Within r2SCAN, La2Co4InGa3 (P-4m2) is found to have a computed band gap of 0.00 eV. InGa3N3Sb (Cm) (-2.4% equibiaxial strain in (001)) was studied in PBEsol, where its computed band gap equals 0.00 eV. Pt2Ni3Pb4 (P3m1) was studied in r2SCAN, where its unit cell dimension a equals 4.324 angstrom, its cell length c equals 10.56 angstrom, its calculated density equals 13.55 g/cm^3, its average nearest-neighbor distance ⟨dNN⟩ equals 2.637 angstrom, its minimum first-shell coordination distance d_min of Pb equals 2.503 angstrom and its longest Pb–X distance (X = first-shell neighbor) equals 2.919 angstrom. Within r²SCAN+rVV10, GeAs2Te4 (R3m) (R3m site ordering, fraction of unlike pairs = 30%) is found to have a calculated density of 6.238 g/cm^3, an average nearest-neighbor distance ⟨dNN⟩ of 2.859 angstrom, a unit cell dimension a of 4.088 angstrom and a cell length c of 80.88 angstrom. When GeAs2Te4 (trigonal, R-3m) is measured, the density is 6.26 g/cm³ (X-ray density). Within PBEsol, Ta2RuPt (Cmmm) (uniaxially strained by +1.6% along [001]) is found to have a cell volume per atom of 15.8 Å^3/atom. Within r2SCAN, Ni2AgRu4 (Imm2) (on the lattice of Ni2AgCu4) is found to have a computed band gap of 0.00 eV. Within PBEsol, Mo6SnGa (P4/mmm) is found to have a cell volume per atom of 15.7 Å^3/atom. Within HSE06, Y4Ag4Se3STe4 (Pm) (remark: doubtful) is found to have an electron effective mass of 0.58 m_0.